{"compound": "4H-SiC", "system": "substitutional Fe on the C site, 4H, C k site, neutral charge state, off-site Fe (interstitial–vacancy-like)", "method": "PBEsol", "remark": "from a small supercell, whose images affect the defect strongly", "distance from Fe to Si (the 3 nearest Si among the neighbors of Fe and of its starting site) [Å]": 2.07, "stretching force constant between Fe and Si (the 3 nearest Si among the neighbors of Fe and of its starting site) [eV/Å²]": 14.6, "distance from Fe to C (the nearest C among the neighbors of Fe and of its starting site) [Å]": 2.20, "stretching force constant between Fe and C (the nearest C among the neighbors of Fe and of its starting site) [eV/Å²]": 4.1, "distance from Fe to C (the 2nd to 3rd nearest C among the neighbors of Fe and of its starting site) [Å]": 2.24, "stretching force constant between Fe and C (the 2nd to 3rd nearest C among the neighbors of Fe and of its starting site) [eV/Å²]": 3.1}